Calculated properties

With PBEsol + dilute-defect thermodynamics, we obtain for Pd2Si (P-62m) (0.2 at.% excess Si) (remark: the same calculation in r2SCAN missed its lab check on diffusion in compounds; may not be converged with the cell's size; the crystal distorts easily, so it may depend on the cell) an effective activation energy for diffusion along c via the Pd antisite-vacancy pair at 300 °C (formation + migration) of 5.44 eV.

Calculations on bond cleavage in MoNCl* yielding MoN* and Cl* on the Mo/N-terminated (001) facet of β-phase Mo2N with rev-vdW-DF2 (remark: the saddle has no imaginary mode on a rigid slab) yield a stretched Mo-Cl bond length in the TS geometry (bond breaking) of 3.88 angstrom, a net adsorbate charge at the transition state from Bader analysis of -1.10 e and a ΔZPE‡ (forward) of -0.02 eV.

With scalar-relativistic PBE0, we obtain for a pair of neutral K and Sr atoms in vacuum (lowest electronic state found, relative to the separate atoms) (remark: not checked against measurements) a pair potential V(r) at r = 0.25 Å of 7879.0 eV, a pair potential V(r) at r = 0.3 Å of 5164.8 eV, a pair potential V(r) at r = 0.35 Å of 3595.3 eV, a pair potential V(r) at r = 0.4 Å of 2561.4 eV, a pair potential V(r) at r = 0.45 Å of 1815.8 eV and a pair potential V(r) at r = 0.5 Å of 1324.8 eV.

Calculations on acetylacetonate transfer from adsorbed Al(N(CH3)2)(acac) to the Al/Ni-terminated NiAl(110) surface leaving adsorbed Al(N(CH3)2) (acac: acetylacetonate) with harmonic transition-state theory on r²SCAN+rVV10//rev-vdW-DF2 (remark: the same calculation in rev-vdW-DF2 missed its lab check on barriers) yield a log10 of the forward rate coefficient in s⁻¹ at 200 °C of -6.4, a log10 of the forward rate coefficient in s⁻¹ at 300 °C of -2.6, a log10 of the forward rate coefficient in s⁻¹ at 400 °C of 0.0 and a 300 °C reverse rate constant per site at unit coverages, log10(k/s⁻¹) of 8.8.

Calculations on interstitial H in non-crystalline InGaZnO4 with r²SCAN + transition-state theory (remark: a learned potential made the glass; the activation energy is too high, to judge by measurements) yield a σ(Ea) of the defect diffusivity across samples, q = +1, T = 100–400 °C of 0.11 eV.

With r²SCAN+rVV10, we obtain for HfI4 adsorbed on a full inhibitor layer of acetic acid (bound by AcOH + OH* → C2H3O2* + H2O; 3.4 per nm²), less one molecule per cell, on amorphous SiO2 with 4.1 OH/nm² (1.45 nm² cell) (remark: one patch of a glass that a learned potential made; the slab has a lower form) a minimum Hf(molecule)–O(inhibitor) distance of 2.19 angstrom, a z(Hf, precursor) − z(top heavy atom, undisturbed layer) of 0.0 angstrom and a Bader charge of the adsorbate of -0.02 e.

With transition-state theory on CCSD(T)//PBE0-D3(BJ), we obtain for the gas-phase reaction Si(OEt)4 + HF → SiF(OEt)3 + EtOH (remark: not checked against measurements; the barrier from the reactants' complex may be much higher) a log10 of the pseudo-first-order rate constant in s⁻¹ at 100 Pa of co-reactant and 200 °C of -4.1, a log10 of the pseudo-first-order rate constant in s⁻¹ at 100 Pa of co-reactant and 300 °C of -3.0 and a log10 of the pseudo-first-order rate constant in s⁻¹ at 100 Pa of co-reactant and 400 °C of -2.2.

With LAK on r²SCAN geometries, we obtain for an O atom (bonded to 2 In and 2 Zn; 2.90 Å from the defect) at an O vacancy holding two H (charge 0; as two H on metals; the missing O was bonded to 4 In; nearest metals In at 2.1 Å, In at 2.2 Å, In at 2.2 Å, In at 2.3 Å and Zn at 3.5 Å) in amorphous InZnO_x (In/Zn = 1/1) (remark: such values missed their lab check; a learned potential made the glass; the sign means little, as η is near 1) a ¹⁷O quadrupolar coupling constant C_Q of 3.45 MHz.

With optB88-vdW//rev-vdW-DF2, we obtain for CNH2* dissociation to CNH* + H* over Si-terminated TiSi(210) (lattice constants b < c < a) (remark: the same calculation in rev-vdW-DF2 missed its lab check) an intrinsic activation energy of the surface step, from the adsorbed reactant of 1.16 eV.

Calculations on the surface reaction cyclo[CH(O)CH2CH2CHCHCH2CH2CH](ads) → cyclo[CCH2CH2CHCH(O)CH2CH2CH](ads) + H(ads) on Ir(211) with RPBE//rev-vdW-DF2 yield an intrinsic activation energy of the surface step, from the adsorbed reactant of 0.12 eV.

With RPBE//rev-vdW-DF2, we obtain for the reaction IrCl(CO)3* + AlCl3* → Ir(CO)3* + AlCl4* on the Al/Ir-terminated IrAl(110) surface (remark: only an estimate, as no saddle converged; further bonds break past the saddle) an energy barrier measured from the isolated adsorbed reactants of 0.44 eV.

Calculations on anatase-phase TiO2 with 1 Be substituted for Ti and 1 O atom removed in a cell of 16 formula units (lowest arrangement found, stress-free, space group P1, the ideal anatase cell's axes a ≤ b) with PBEsol (remark: not checked against measurements; includes local shifts around the defects) yield a site-averaged Ti polar displacement δa of 0.007 angstrom, a mean Ti polar displacement along the b axis of 0.042 angstrom and an average Ti polar off-centering along c of 0.032 angstrom.

With r²SCAN ΔSCF on HSE06 geometries, we obtain for an O atom (bonded to 2 Si at 1.70 to 1.71 Å and 1 Hf at 2.33 Å; 1.4 Å into the amorphous SiO2 from the interface) in a stack of amorphous HfO2/amorphous SiO2 heterostructure (remark: atoms' shifts narrowly missed their lab check; one small model of the interface; includes this model's interface dipole) an O 1s BE shift (reference: mean peak position inside the amorphous HfO2 film) of 2.19 eV.

Calculations on C at an interstitial site in wurtzite AlN (P63mc) (charge +1, spin 1/2, about Cs symmetry, nucleus: Al with 4 N at 1.86 to 1.90 Å, 4.46 Å from the atom with the most spin, mean of 2 alike) with r²SCAN on HSE06 geometries yield an atomic spin population (Voronoi partitioning) of 0.003 electrons.

Calculations on interstitial H (charge +1; 4.7 Å into the amorphous HfO2 from the interface; nearest its centre are H at 0.0 Å, O at 1.0 Å and O at 1.5 Å) in a stack of amorphous HfO2/amorphous Al2O3 heterostructure with PBEsol on HSE06 geometries (remark: atoms' shifts narrowly missed their lab check; one small model of the interface) yield an initial-state contribution to the defect-induced O 1s binding-energy shift ΔEB of an individual atom 3.1 Å from the defect center (algebraically higher of 2 distinct shifts at that distance) of 0.21 eV, a defect-induced O 1s BE shift without final-state effects (one atom 3.4 Å from the defect center, lower signed value of the 2 site types there) of 0.12 eV, an initial-state contribution to the defect-induced O 1s binding-energy shift ΔEB of an individual atom 3.4 Å from the defect center (algebraically higher of 2 distinct shifts at that distance) of 0.22 eV and a defect-induced O 1s BE shift in the initial-state approximation (one atom, 3.5 Å from the defect center) of 0.26 eV.

With r²SCAN ΔSCF on r²SCAN+rVV10 geometries, we obtain for a B atom (bonded to 3 Cl, and to N of the surface) of intact adsorbed BCl3 on bare β-Si3N4(0001) (coverage 0.67 per nm²) (remark: not checked against measurements; the surface is metastable, as it has a lower form; at best metastable, as a reacted form is lower) a ΔBE_initial(B 1s) vs. B bonded to 3 Cl in BCl3(g) of 1.34 eV.

Calculations on Si–Si bond rupture in aqueous medium with F⁻ as the etching species (silicon represented by the cluster Si(OH)3–SiH3) (3 further explicit waters, etchant at 1 mol/L, associative path) with ωB97M-V/SMD//B3LYP-D4 (remark: this method missed its lab check) yield a reactant complex (RC) electronic energy relative to infinitely separated reactants of -60.2 kJ/mol, an electronic energy of the first transition state (Si-F bond formation) relative to the separated reactants of -36.3 kJ/mol, a ΔE_elec of the first intermediate (adduct) vs. separated reactants of -51.9 kJ/mol, a second-transition-state electronic energy ΔE measured from the isolated reactants (Si–Si bond scission) of -24.0 kJ/mol, a ΔEel(separated reactants → IM2, bond broken and new group on the central atom) of -42.0 kJ/mol and a ΔEel of the H-transfer transition state TS3 vs. separated reactants of -31.3 kJ/mol.

With a collision-limit estimate on PBE0-D3(BJ) with Lindemann falloff, we obtain for the gas-phase reaction CH3CH2C(O)CHCHCCH → CH2C(O)CHCHCCH + CH3 (remark: not checked against measurements) a log10 of the upper-bound first-order rate constant (s⁻¹) at 300 °C under 100 Pa of N2 of -12.2.

Calculations on protonation of adsorbed acac by CH3CH2OH* to form Hacac* and CH3CH2O* on Co(0001) (Hacac: acetylacetone (enol), acac: acetylacetonate) with harmonic transition-state theory on RPBE//rev-vdW-DF2 yield a log10 of the forward rate constant in s⁻¹ at 200 °C, per site at unit coverages of 7.8, a log10 of the forward rate constant in s⁻¹ at 300 °C, per site at unit coverages of 8.5, a log10 of the forward rate constant in s⁻¹ at 400 °C, per site at unit coverages of 9.0 and a 300 °C reverse rate constant per site at unit coverages, log10(k/s⁻¹) of 9.5.

Calculations on ZrO2:Mg (Pca2₁, 3.12% cation-site substitution, 1.56% of O sites vacant for charge balance) (clamped to the polar phase's (111) plane at +3% biaxial strain, in its own lowest orientation, one quasi-random Zr31MgO63 cell) with HSE06 on r²SCAN+rVV10 geometries (remark: not checked against measurements; the best-oriented polar phase is strongly distorted) yield a calculated electronic band gap (counting any defect levels) of 5.22 eV.

Calculations on an O atom (neighbours In at 2.08 Å (which has 4 O), In at 2.09 Å (5 O), In at 2.63 Å (6 O); 3.28 Å from the defect) at an O vacancy (charge 0; the missing O was bonded to 3 In and 1 Ga; nearest metals In at 1.9 Å, In at 2.2 Å, In at 2.5 Å, Ga at 3.1 Å and Ga at 3.5 Å) in amorphous InGaO_x (In/Ga = 3/1) with LAK ΔSCF on r²SCAN geometries (remark: not checked against measurements; a learned potential made the glass; it may ionize in a larger cell; includes a lasting rearrangement of the glass) yield an O 1s BE shift vs. mean O BE of the defect-free film of -1.58 eV.

Calculations on the gas-phase reaction CH3CCH → CH2CCH + H with a collision-limit estimate on ωB97M(2)//PBE0-D3(BJ) with Lindemann falloff (remark: not checked against measurements) yield a log10 of the upper-bound first-order rate constant (s⁻¹) at 300 °C under 100 Pa of N2 of -18.6.

Calculations on Au adatom (on Se face) on free-standing Janus 2H-MoSSe monolayer with HSE06 (remark: such sites, shapes and spins missed their lab check) yield a total spin magnetization for charge state +1 of 0.0 μ_B, a nearest-neighbour Au–Se distance in charge state +1 of 2.71 angstrom, a z(Au) − z(outer atomic plane), charge state q = +1 of 1.97 angstrom, a Bader charge of Au for the defect in charge state +1 of 0.27 e, a total spin magnetization for charge state 0 of 1 μ_B and a nearest-neighbour Au–Se distance in charge state 0 of 2.85 angstrom.

Calculations on the gas-phase reaction Pt(dmap)2 + H2O → Pt(OH)(dmap) + Hdmap (dmap: 1-dimethylamino-2-propoxo) with ωB97M-V//PBE0-D3(BJ) (remark: not checked against measurements) yield a reaction enthalpy at 298 K of 191.3 kJ/mol, a Gibbs free energy of reaction at 298 K and 1 bar of 168 kJ/mol, a Gibbs free energy of reaction at 500 K and 1 bar of 153 kJ/mol and a Gibbs free energy of reaction at 700 K and 1 bar of 138 kJ/mol.